Simulation summary

1. zinc-blende ZnS (space group F-43m), Ge on Zn's site, charge +2, atom: Zn with 4 S at 2.30 to 2.46 Å, 3.9 Å from the defect: HSE06 ΔSCF on r2SCAN geometries (remark: such values missed their lab check, which had only other elements) change in zinc 2p binding energy from its perfect-crystal value 0.90 eV
2. F⁻-induced Zr–N scission under aqueous conditions in the ZrF₃-NHZr(OH)₃ cluster model of an oxidized zirconium nitride surface, explicit solvation by 3 further H2O, 1 mol dm⁻³ etchant, mechanism in which the metal first coordinates the new ligand: ωB97M-V/SMD//B3LYP-D4 (remark: this method missed its lab check; the metal has fewer neighbors than in many solids, so may react far more easily than its film; the metal may hold too few waters; ωB97M-V's barriers on metals are below measured ones; forms with a further bridge, which can be much lower, were left out) gas-phase electronic term ΔE‡_gas of the Gibbs energy of activation at 25 °C 111.3 kJ/mol, ΔΔG‡_solv (continuum model, 25 °C) -38.0 kJ/mol, contribution of the zero-point energy change to the free energy of activation at 25 °C 0.9 kJ/mol, thermal enthalpy contribution to the Gibbs free energy of activation at 25 °C -2.2 kJ/mol, activation entropy term −TΔS‡ at 25 °C 4.6 kJ/mol
3. TiSi₂O₆ with an amorphous structure, one CO molecule, at one cell's bottleneck, in a ring of 3 Ti, 3 Si and 6 O atoms, centred 2.06 Å from the nearest atom of the undisturbed glass, closest contact C to O 2.52 Å: r2SCAN on r2SCAN+rVV10 geometries (remark: not checked against measurements; a learned potential made the glass) activation energy of permeability (peak of the lowest-barrier path across the glass, gas-phase reference) 1.26 eV, overall diffusion barrier along the optimal minimum-energy path (MEP) through the glass, referenced to the lowest-energy site 1.34 eV
4. F-covered monoclinic HfO₂(-111), 18.3 F atoms/nm², reaction Hf* + 4 F* + SiCl4(g) → Hf vacancy + HfF3Cl(g) + SiFCl3(g) at a top Hf atom (originally bonded to 6 F; already out on the surface, 6.3 Å from its lattice site), rebuilt surface structure, A_cell = 1.31 nm²: ωB97M-V//r2SCAN+rVV10 (remark: r2SCAN+rVV10 missed its lab check on which materials etch; the surface has many rebuilt forms, and lower ones may exist; the surface is metastable, as it has a lower form) overall reaction energy per removed atom 2.24 eV